DFT results

Task: estimate the TPSS result for Rb2AsSnH (P21/m) (remark: doubtful: it includes the strain energy of another functional's geometry).
Answer: ΔH_f -0.34 eV per atom

Task: estimate the PET-OMat-S (machine-learned potential) result for monoclinic ordered SnS0.75Te0.25 (C2/m).
Answer: ΔH_f -0.37 eV per atom

Task: estimate the mBEEF result for orthorhombic B4NP2As (Pmm2).
Answer: ΔH_f -0.20 eV per atom

Q: What does PBEsol give for monoclinic Cr9Ir (C2/m) (remark: doubtful)?
A: The ΔH_f is 0.02 eV per atom.

Task: estimate the PBEsol result for tetragonal ordered Zn0.5Cd0.5Te0.5Se0.5 (P4/mmm).
Answer: ΔH_f -0.28 eV per atom

Q: What does PET-OMat-S (machine-learned potential) give for tetragonal Pd12AuIn3 (P4/mmm)?
A: The ΔH_f is -0.35 eV per atom.

Q: What does r2SCAN+rVV10 give for monoclinic GeS (P21/m)?
A: The ΔH_f is -0.29 eV per atom.
As measured, GeS (orthorhombic, Pnma) has a formation enthalpy of -69 kJ/mol, or -0.358 eV/atom.

Task: estimate the PBEsol result for tetragonal ordered LiIn0.5Ga0.5Se2 (I-42m).
Answer: ΔH_f -0.74 eV per atom

Q: What does PBEsol give for Zr3VO (Cmcm) (spins ferromagnetic)?
A: The ΔH_f is -1.06 eV per atom.

Q: What does LDA give for tetragonal HfZr4C4P (I4/mmm) (remark: doubtful: it includes the strain energy of another functional's geometry)?
A: The ΔH_f is -0.96 eV per atom.

Task: estimate the LDA result for Mg2Hf2Pt4SbAs3 (C2) (remark: doubtful: it includes the strain energy of another functional's geometry).
Answer: ΔH_f -0.78 eV per atom

Task: estimate the BEEF-vdW result for orthorhombic Cu2NiSn3 (Cmmm).
Answer: ΔH_f 0.00 eV per atom

Task: estimate the r2SCAN result for cubic CoFe7 (Fm-3m) (remark: doubtful).
Answer: ΔH_f 0.08 eV per atom

Task: estimate the PBEsol result for monoclinic Y2Ge3Si2 (C2/m).
Answer: ΔH_f -0.53 eV per atom

Q: What does PBEsol+D3(BJ) give for Li5BiO5 (C2/m) (remark: doubtful: it includes the strain energy of another functional's geometry)?
A: The ΔH_f is -1.74 eV per atom.

Task: estimate the optB88-vdW result for orthorhombic Ga4Al3Sb4As3 (Imm2) (remark: doubtful: it includes the strain energy of another functional's geometry).
Answer: ΔH_f -0.24 eV per atom

Task: estimate the rSCAN result for V2Ti2O7 (Fd-3m) (remark: doubtful: it includes the strain energy of another functional's geometry).
Answer: ΔH_f -2.85 eV per atom

Q: What does LDA give for tetragonal Ca3SiO5 (I4/mcm) (remark: doubtful: it includes the strain energy of another functional's geometry)?
A: The ΔH_f is -3.43 eV per atom.
When Ca3SiO5 (phase not stated) is measured, the formation enthalpy is -692.3 kcal/mol (298 K).

Q: What does r2SCAN give for Sc3MoCo4 (P4/mmm)?
A: The ΔH_f is -0.22 eV per atom.

Task: estimate the SCAN result for rhombohedral PdSe (R-3m) (remark: doubtful: it includes the strain energy of another functional's geometry).
Answer: ΔH_f -0.25 eV per atom

Task: estimate the MACE-MPA-0 (machine-learned potential) result for trigonal Fe7SnAl4 (P-3m1).
Answer: ΔH_f -0.17 eV per atom

Q: What does HSE06 give for cubic Li9NS3 (Pm-3m)?
A: The ΔH_f is -1.12 eV per atom.

Q: What does r2SCAN+rVV10 give for orthorhombic MnGaSi (Pnma)?
A: The ΔH_f is -0.12 eV per atom.

Q: What does LDA give for Cd2HgTe3 (I4/mmm) (remark: doubtful: it includes the strain energy of another functional's geometry)?
A: The ΔH_f is -0.16 eV per atom.